Computed values

Task: estimate the r2SCAN result for Ho2Co3Ga9 in Cmcm, no. 63.
Answer: Fermi-level DOS projected onto Ho 5d orbitals (per eV per Ho atom) 0.46, Fermi-level DOS projected onto Co 3d orbitals (per eV per Co atom) 0.73, Fermi-level DOS projected onto Ga 4s orbitals (per eV per Ga atom) 0.022 and Fermi-level DOS projected onto Ga 4p orbitals (per eV per Ga atom) 0.16